DFT results

## VK$_{2}$Cl$_{6}$ (space group #71)
r²SCAN+U+rVV10 shifted to the HSE06 gap results
calculated offset of the absorption onset above the band gap: 0.45 eV
direct-transition absorption onset at α = 10 × 10⁴ cm⁻¹: 2.74 eV
direct absorption coefficient at 589 nm: 0.00 per μm
ideal solar cell efficiency for a 0.5 μm thick absorber with direct absorption only: 7.2 %

## Na4Au2BiSb (space group Amm2)
r²SCAN+rVV10 shifted to the HSE06 gap results
calculated offset of the absorption onset above the band gap: 0.28 eV
direct-transition absorption onset at α = 10 × 10⁴ cm⁻¹: 1.07 eV
direct absorption coefficient at 589 nm: 51 per μm
ideal solar cell efficiency for a 0.5 μm thick absorber with direct absorption only: 19.8 %

## Cs2GeI2Cl4 (space group I4/mmm)
r²SCAN+rVV10 shifted to the HSE06 gap results
calculated offset of the absorption onset above the band gap: 0.45 eV
direct-transition absorption onset at α = 10 × 10⁴ cm⁻¹: 2.69 eV
direct absorption coefficient at 589 nm: 1.7 per μm
ideal solar cell efficiency for a 0.5 μm thick absorber with direct absorption only: 18.3 %

## Mn8O13F3 (space group Pm)
r²SCAN+U shifted to the HSE06 gap results
calculated offset of the absorption onset above the band gap: 0.00 eV
direct-transition absorption onset at α = 10 × 10⁴ cm⁻¹: 0.87 eV
direct absorption coefficient at 589 nm: 15 per μm
ideal solar cell efficiency for a 0.5 μm thick absorber with direct absorption only: 27.3 %

## MgSr$_{3}$GeN$_{4}$ (space group #52)
r²SCAN shifted to the HSE06 gap results
calculated offset of the absorption onset above the band gap: 0.41 eV
direct-transition absorption onset at α = 10 × 10⁴ cm⁻¹: 3.85 eV
direct absorption coefficient at 589 nm: 0.00 per μm
ideal solar cell efficiency for a 0.5 μm thick absorber with direct absorption only: 4.1 %

## Sn$_{2}$ZrSe$_{4}$ (space group #55)
r²SCAN+rVV10 shifted to the HSE06 gap results
calculated offset of the absorption onset above the band gap: 0.09 eV
direct-transition absorption onset at α = 10 × 10⁴ cm⁻¹: 2.07 eV
ideal solar cell efficiency for a 0.5 μm thick absorber with direct absorption only: 27.6 %

## Bi$_{2}$Sr$_{2}$Ba$_{2}$S (space group #139)
r²SCAN shifted to the HSE06 gap+SOC results
calculated offset of the absorption onset above the band gap: 0.11 eV
direct-transition absorption onset at α = 10 × 10⁴ cm⁻¹: 1.51 eV
direct absorption coefficient at 589 nm: 24 per μm
ideal solar cell efficiency for a 0.5 μm thick absorber with direct absorption only: 20.1 %

## LaRbTe$_{4}$ (space group #125)
r²SCAN+rVV10 shifted to the HSE06 gap results
calculated offset of the absorption onset above the band gap: 0.91 eV
direct-transition absorption onset at α = 10 × 10⁴ cm⁻¹: 2.12 eV
direct absorption coefficient at 589 nm: 7.1 per μm
ideal solar cell efficiency for a 0.5 μm thick absorber with direct absorption only: 10.8 %

## Tl3AgMg2F9 (space group C2/m)
r²SCAN shifted to the HSE06 gap results
calculated offset of the absorption onset above the band gap: 0.02 eV
direct-transition absorption onset at α = 10 × 10⁴ cm⁻¹: 4.84 eV
direct absorption coefficient at 589 nm: 0.72 per μm
ideal solar cell efficiency for a 0.5 μm thick absorber with direct absorption only: 23.4 %

## TiCa$_{2}$Na$_{4}$P$_{4}$ (space group #9)
r²SCAN shifted to the HSE06 gap results
calculated offset of the absorption onset above the band gap: 0.32 eV
direct-transition absorption onset at α = 10 × 10⁴ cm⁻¹: 2.53 eV
direct absorption coefficient at 589 nm: 0.00 per μm
ideal solar cell efficiency for a 0.5 μm thick absorber with direct absorption only: 13.1 %

## NbHTe2 (space group R3m)
r²SCAN+rVV10 shifted to the HSE06 gap results
calculated offset of the absorption onset above the band gap: 0.54 eV
direct-transition absorption onset at α = 10 × 10⁴ cm⁻¹: 2.18 eV
direct absorption coefficient at 589 nm: 5.2 per μm
ideal solar cell efficiency for a 0.5 μm thick absorber with direct absorption only: 14.7 %

## Y$_{2}$CeS$_{5}$ (space group #63)
r²SCAN+rVV10 shifted to the HSE06 gap results
calculated offset of the absorption onset above the band gap: 0.15 eV
direct-transition absorption onset at α = 10 × 10⁴ cm⁻¹: 2.39 eV
direct absorption coefficient at 589 nm: 1.9 per μm
ideal solar cell efficiency for a 0.5 μm thick absorber with direct absorption only: 20.2 %

## PuCeCa$_{2}$N$_{4}$ (space group #10)
r²SCAN shifted to the HSE06 gap results
calculated offset of the absorption onset above the band gap: 0.05 eV
direct-transition absorption onset at α = 10 × 10⁴ cm⁻¹: 1.76 eV
direct absorption coefficient at 589 nm: 19 per μm
ideal solar cell efficiency for a 0.5 μm thick absorber with direct absorption only: 31.3 %

## NiBiCaO$_{5}$ (space group #14)
r²SCAN+U shifted to the HSE06 gap results
calculated offset of the absorption onset above the band gap: 0.19 eV
direct-transition absorption onset at α = 10 × 10⁴ cm⁻¹: 3.16 eV
direct absorption coefficient at 589 nm: 0.00 per μm
ideal solar cell efficiency for a 0.5 μm thick absorber with direct absorption only: 9.6 %

## CuK$_{4}$CsSb$_{2}$ (space group #166)
r²SCAN+rVV10 shifted to the HSE06 gap results
calculated offset of the absorption onset above the band gap: 0.54 eV
direct-transition absorption onset at α = 10 × 10⁴ cm⁻¹: 2.38 eV
direct absorption coefficient at 589 nm: 0.92 per μm
ideal solar cell efficiency for a 0.5 μm thick absorber with direct absorption only: 14.7 %

## GdYCu2O2Se2 (space group P4mm)
r²SCAN shifted to the HSE06 gap results
calculated offset of the absorption onset above the band gap: 0.05 eV
direct-transition absorption onset at α = 10 × 10⁴ cm⁻¹: 3.09 eV
direct absorption coefficient at 589 nm: 0.00 per μm
ideal solar cell efficiency for a 0.5 μm thick absorber with direct absorption only: 12.1 %

## TlAsS$_{2}$ (space group #14)
r²SCAN+rVV10 shifted to the HSE06 gap results
calculated offset of the absorption onset above the band gap: 0.21 eV
direct-transition absorption onset at α = 10 × 10⁴ cm⁻¹: 2.61 eV
direct absorption coefficient at 589 nm: 0.00 per μm
ideal solar cell efficiency for a 0.5 μm thick absorber with direct absorption only: 13.0 %

## TlPuO3(SeO3) (space group P1)
r²SCAN shifted to the HSE06 gap results
calculated offset of the absorption onset above the band gap: 0.04 eV
direct-transition absorption onset at α = 10 × 10⁴ cm⁻¹: 2.69 eV
direct absorption coefficient at 589 nm: 0.00 per μm
ideal solar cell efficiency for a 0.5 μm thick absorber with direct absorption only: 11.8 %

## BiRa$_{2}$CsO$_{5}$ (space group #71)
r²SCAN shifted to the HSE06 gap results
calculated offset of the absorption onset above the band gap: 0.41 eV
direct-transition absorption onset at α = 10 × 10⁴ cm⁻¹: 3.40 eV
direct absorption coefficient at 589 nm: 0.00 per μm
ideal solar cell efficiency for a 0.5 μm thick absorber with direct absorption only: 4.5 %

## RhIBr$_{2}$ (space group #12)
r²SCAN+rVV10 shifted to the HSE06 gap results
calculated offset of the absorption onset above the band gap: 0.34 eV
direct-transition absorption onset at α = 10 × 10⁴ cm⁻¹: 2.60 eV
direct absorption coefficient at 589 nm: 0.00 per μm
ideal solar cell efficiency for a 0.5 μm thick absorber with direct absorption only: 12.2 %

## In$_{2}$Mn$_{3}$Sb$_{3}$O$_{14}$ (space group #12)
r²SCAN+U shifted to the HSE06 gap results
calculated offset of the absorption onset above the band gap: 0.78 eV
direct-transition absorption onset at α = 10 × 10⁴ cm⁻¹: 4.66 eV
direct absorption coefficient at 589 nm: 0.00 per μm
ideal solar cell efficiency for a 0.5 μm thick absorber with direct absorption only: 3.1 %

## RhLuF$_{7}$ (space group #4)
r²SCAN shifted to the HSE06 gap results
calculated offset of the absorption onset above the band gap: 0.05 eV
direct-transition absorption onset at α = 10 × 10⁴ cm⁻¹: 2.34 eV
direct absorption coefficient at 589 nm: 0.00 per μm
ideal solar cell efficiency for a 0.5 μm thick absorber with direct absorption only: 8.7 %

## HgCuAgSiSe$_{4}$ (space group #82)
r²SCAN shifted to the HSE06 gap results
calculated offset of the absorption onset above the band gap: 0.02 eV
direct-transition absorption onset at α = 10 × 10⁴ cm⁻¹: 1.84 eV
direct absorption coefficient at 589 nm: 13 per μm
ideal solar cell efficiency for a 0.5 μm thick absorber with direct absorption only: 26.9 %

## SnGe2Se3 (space group P21/m)
r²SCAN+rVV10 shifted to the HSE06 gap results
calculated offset of the absorption onset above the band gap: 0.12 eV
direct-transition absorption onset at α = 10 × 10⁴ cm⁻¹: 1.59 eV
direct absorption coefficient at 589 nm: 42 per μm
ideal solar cell efficiency for a 0.5 μm thick absorber with direct absorption only: 11.2 %